Q: What does binary-encounter-Bethe (BEB) theory on Hartree-Fock orbitals with an ωB97M-V threshold give for gaseous TiMeCl2 (name: dichloro(methyl)titanium) (remark: not checked against measurements; Hartree-Fock's electronic state may differ from DFT's)?
A: The maximum total electron-impact ionization cross section is 12.3 Å² and the electron energy at the ionization cross section maximum is 72 eV.

Task: estimate the ωB97M-V//ωB97X-D3(BJ) result for the gas-phase dissociation MnMe(CO)3⁺ → Mn(CO)3⁺ + CH3 (remark: not checked against measurements; far from the other functionals; a ground state's spin is unsure).
Answer: fragmentation energy at 0 K 2.00 eV

Task: estimate the r²SCAN+rVV10 result for perovskite BaTiO3:Al,F (1 Al_Ti + 1 F_O per 8 f.u.) (most favorable arrangement found, cell and ions relaxed, space group Cm (No. 8), referred to pseudo-cubic axes a ≤ b ≤ c) (remark: not checked against measurements).
Answer: lattice parameter along the a axis 3.958 angstrom, unit cell parameter b 3.958 angstrom, c 4.058 angstrom, cell volume per formula unit 63.58 Å^3, mean angle subtended at a shared anion by adjacent octahedral cations 174.2 ° and greatest deviation of any interaxial angle from 90° 0.1 °

Q: What does HSE06 hybrid DFT give for N on O's site in HfO2 in Pca21 (charge +2, spin 1/2, on the O site with 3 Hf at a mean 2.10 Å, about C1 symmetry, nucleus: O with 1 N at 1.39 Å and 3 Hf at 2.21 to 2.42 Å, 1.39 Å from the atom with the most spin) (remark: the electron may be partly the host's own)?
A: The principal component of A(¹⁷O) with the smallest absolute value is 10.1 MHz, the intermediate-magnitude principal value of the ¹⁷O hyperfine tensor is 13.7 MHz, the ¹⁷O A-tensor eigenvalue of largest magnitude is -61.3 MHz and the core-polarization contribution to the ¹⁷O isotropic hyperfine coupling constant is 18.1 MHz.

Task: estimate the detailed balance with unit sticking on r²SCAN+rVV10//rev-vdW-DF2 result for Al/Rh-terminated RhAl(110) with adsorbed CO2 (remark: the same calculation in rev-vdW-DF2 missed its lab check on binding energies).
Answer: log10 k_des(200 °C) in s⁻¹ 10.7, log10 k_des(300 °C) in s⁻¹ 11.7 and log10 k_des(400 °C) in s⁻¹ 12.3

Task: estimate the DD-RSH-CAM result for a substitutional Au impurity at the Si site in ordered Ge0.25Si0.75 in No. 115 (ordered alloy, 2g site coordinated by 2 Si and 2 Ge, mean distance 2.38 Å) (remark: spin-orbit coupling matters here, and is left out; less sure for a partly filled d or f shell; this method missed its lab check).
Answer: (0/+) defect level above the top of the valence band 0.21 eV, (0/+) defect level below the bottom of the conduction band 0.68 eV, (-/0) defect level above the top of the valence band 0.58 eV and (-/0) defect level below the bottom of the conduction band 0.32 eV

Task: estimate the r2SCAN meta-GGA result for CrB-type ScSi (r2SCAN-optimized geometry with lattice parameters c < a < b).
Answer: ballistic-limit conductance per cross-sectional area, current crossing the (111) plane 0.609 ×10¹⁵ S/m²

Q: What does RPBE ΔSCF on r²SCAN+rVV10 geometries give for a surface Ti atom (bonded to 6 N; 3.5 Å below the surface's top heavy atom; one of 12 alike) of TiN(111), with a full layer of NH in the places of the next N (remark: its lab check passed, but had no case like this; an idealized termination)?
A: The Ti 2p3/2 binding energy shift relative to the substrate peak is -0.01 eV.

Task: estimate the r²SCAN+rVV10 result for Ruddlesden-Popper Sr2ZrO4 ((001) film at +2% biaxial strain, space group P42/ncm) (remark: not checked against measurements).
Answer: ⟨Sr–X⟩ bond length 2.611 angstrom, shortest Sr bond length 2.391 angstrom, Sr effective coordination number 6.2, maximum displacement of strontium atoms from their ideal sites 0.17 angstrom, ⟨Zr–X⟩ bond length 2.111 angstrom and shortest Zr bond length 2.083 angstrom

Q: What does transition-state theory on r²SCAN+rVV10 give for (cyclopentadienyl)tris(dimethylamido)hafnium adsorbed on a full inhibitor layer of 2,2,6,6-tetramethyl-3,5-heptanedione (enol) (bound by Hthd + NH2* → C11H19O2* + NH3; 1.7 per nm²) on amorphous Si3N4 film surface with NH2 and NH site densities of 4.3 and 4.3 nm⁻², respectively (1.16 nm² supercell, gas pressure 10 Pa) (remark: not checked against measurements; one patch of a glass that a learned potential made; the slab has a lower form; with estimated vibrations)?
A: The common logarithm of the fraction of sites occupied by the intact molecule at equilibrium at 250 °C, disregarding reactions is -9.0.

Q: What does HSE06 hybrid DFT give for a Si dangling-bond center (•Si≡N3) with its Si replaced by Al near the interface between SiO2 and the underlying Si3N4 (2.0 angstroms inside the Si3N4 (amorphous) from interface 1) (remark: one site in one model)?
A: The total spin magnetization in charge state +2 is 0.00 Bohr magnetons, the length of the shortest bond formed by the Al atom, with N, charge state +2 is 1.774 angstrom and the IAO charge of the Al atom, charge state +2 is 1.17 e.

Task: estimate the B2GP-PLYP-D3(BJ)//ωB97X-D3(BJ) result for gaseous GaMeI (name: iodo(methyl)gallium) (remark: not checked against measurements).
Answer: IP_vert 7.62 eV, adiabatic ionisation potential (AIP) 6.64 eV and adiabatic electron affinity (AEA) 2.03 eV

Task: estimate the GGA-PBEsol result for the band of the bend of SiH bonded to three Ge (mixed with the bend of SiH bonded to two Ge and Si; 2 modes per cell) at the reacting site before the step Si-H* + Hf(NMe2)4 → Si-Hf(NMe2)3* + HNMe2 on Si0.5Ge0.5(100)-(2×1), with one H on each dimer atom (1.2 nm² cell) (remark: one random arrangement of the alloy).
Answer: intensity-weighted centroid of the harmonic frequencies 572 cm^-1

Task: estimate the scalar-relativistic r²SCAN result for an isolated neutral Ca–Ti atom pair (lowest-energy electronic solution found, classical scattering integral over the repulsive part of the pair potential, energy as E_CM) (remark: not checked against measurements).
Answer: MTCS at 100 eV 3.35 Å², MTCS at 300 eV 1.93 Å², MTCS at 1000 eV 0.962 Å² and MTCS at 3000 eV 0.443 Å²

Q: What does DD-PBE0 give for one added water molecule (whole or as two hydroxyls) in amorphous In-Ga-Zn oxide (In:Ga:Zn = 2:1:1) (at a site beside a void where it rests at charge 0 as two hydroxyls, with O bonded to Ga at 1.99 Å, In at 2.17 Å, In at 2.49 Å, and O bonded to In at 2.04 Å, In at 2.15 Å) (remark: a learned potential made the glass; not checked against measurements, and a related check on crystals missed; one site in one model)?
A: The energy of the dissociated state (two OH groups) relative to the molecular state is -0.61 eV.

Task: estimate the DFT-LDA result for polar orthorhombic (Pca21) HfO2 with Lu on 3.12% of the cation sites and Ta on 3.12% of the cation sites (stress-free, one quasi-random Hf30LuTaO64 cell, single domain, axis 1 the long one and 3 along the polarization as counted from fluorite) (remark: not checked against measurements).
Answer: elastic stiffness constant C44 96 GPa, elastic stiffness constant C55 101 GPa and elastic stiffness constant C66 143 GPa